Computed values

MoSiC₂ (space group P4̄m2) (+3% (001) biaxial strain, out-of-plane dimension fixed) was studied in GGA-PBE, where its density of states within about 0.2 eV of the Fermi energy equals 0.678 states/eV per atom, its Fermi-surface average of vF equals 3.863 10⁵ m/s, its total energy per atom referenced to zero strain equals 26.39 meV atom⁻¹ and its average in-plane normal stress (+ tensile, − compressive) equals 11.25 GPa.
Ti₅NbC₃N₃ (space group P3m1) was studied in GGA-PBE, where its lattice parameter a equals 3.049 Å, its cell length c equals 15.02 Å, its mass density equals 5.634 g/cm3, its mean nearest-neighbour distance equals 2.149 Å, its d_min(Ti–first shell) equals 2.131 Å and its maximum distance from Ti to its first-shell neighbors equals 2.166 Å.
TiCoPtAl (space group P4mm) was studied in GGA-PBEsol (remark: without LO-TO splitting), where its highest optical phonon frequency at Γ equals 397 cm⁻¹.
Mg₂CdZn₂O₅ (space group R3m) ((101̄0)-plane biaxial strain: +0.75%) was studied in GGA-PBE, where its electron band mass equals 0.19 m0.